Computed values

Calculations on a Sb(Zn) center in stannite Cu2ZnGeSe4 (No. 121) (1 in 4) with HSE (remark: doubtful: it includes the strain energy of another functional's geometry) yield a substitution energy of 3.28 eV.
Calculations on vanadium incorporated on the selenium sublattice in MgSeO4 (No. 82) (1 in 8) with GGA-PBEsol yield a substitution energy of -3.60 eV.
Calculations on a La(Ba) center (site 2 of 2) in 9R-BaRuO3 (1 in 6) with r2SCAN+SOC (remark: doubtful: it includes the strain energy of another functional's geometry) yield a substitution energy of -1.18 eV.
Calculations on an Au(Ge) center in GeI2 (No. 186) (1 in 8) with r2SCAN+rVV10 yield a substitution energy of 1.31 eV.
With GGA-PBEsol, we obtain for a Br(Te) center (7-fold site) in KNaPtTe2 (No. 36) (1 in 12) a substitution energy of 0.14 eV.
Calculations on Hf substituting for Ta (site 1 of 2) in 1T'-TaTe2 (C2/m) (1 in 9) with rev-vdW-DF2 yield a substitution energy of -1.21 eV.
With r²SCAN, we obtain for a Mn(Ni) center (5-fold site) in La2Ni3IrGe4 (No. 115) (1 in 12) (remark: doubtful) a substitution energy of 1.01 eV.
Calculations on Ga substituting for Al (site 1 of 2) in In5Al2Sb7 (Cm) (1 in 6) with HSE (remark: doubtful: it includes the strain energy of another functional's geometry) yield a substitution energy of 0.12 eV.